Calculated properties

Calculations on N_O in a-InGaZnO4 (parent site O, CN = 3: Ga (1.84 Å), Zn (1.96 Å), In (2.19 Å)) with DD-PBE0 (remark: a learned potential made the glass; not checked against measurements, and a related check on crystals missed; a single hole may be bound too weakly; one site in one model; includes a lasting rearrangement of the glass) yield an effective Hubbard correlation energy U of the defect of 0.88 eV.

Calculations on the gas-phase ion-pair formation e⁻ + Zr(MeCp)2(OMe) → Zr(MeCp)2⁺ + OCH3⁻ + e⁻ with r2SCAN-D4//ωB97X-D3(BJ) (remark: not checked against measurements) yield a minimum energy thermochemically required for the reaction at 0 K of 8.34 eV.

With r2SCAN+rVV10, we obtain for AlN (wurtzite), Nd content 16.7% of cation sites (cell and ions relaxed to zero stress, single Al40Nd8N48 SQS cell) (remark: this method missed its lab check) an ε_∞ perpendicular to c of 5.03 and an optical dielectric constant along the c-axis of 5.12.

Calculations on β-Ga2O3 (C2/m) with 8.33% La occupancy of the Ga sublattice (N_La = 3.2×10²¹ cm⁻³) (periodically repeated neutral dopants, site with 6 O neighbors, r2SCAN lattice constants of the pristine host, no SOC) with r2SCAN (remark: not checked against measurements) yield an energy shift of the top of the valence band on doping, with the cores of the host atoms lined up of -0.067 eV, a Bloch character retained by the valence band edge of 68 %, a proportion of the VBM wavefunction residing on La of 1.5 %, a dopant-induced CB edge shift (host-core reference) of 0.318 eV, a spectral weight P_Km(k) of the conduction band edge state of 81 % and a La contribution to the conduction band minimum of 1.1 %.